Task: estimate the GLLB-SC result for Li2CuTeS3I (Cm) (+2% biaxial strain in the (010) plane).
Answer: mean electron effective mass 0.43 m_e

Q: What does PBE+D3(BJ) give for ReMo2WS8 (P3m1) (biaxially strained by +2% in the (0001) plane)?
A: The volume is 17.7 Å³/atom.

Q: What does DFT (LDA) give for CoZn (Pm-3m)?
A: The bulk modulus is 217 GPa.

Task: estimate the DFT (PBE) result for TiGeO4 (P-4m2).
Answer: lattice constant a 3.318 Å, lattice constant c 5.594 Å, density 4.973 g/cm³, mean distance to the nearest neighbour 1.860 Å, shortest distance from Ge to its first shell of neighbours 1.859 Å and longest distance from Ge to its first shell of neighbours 1.859 Å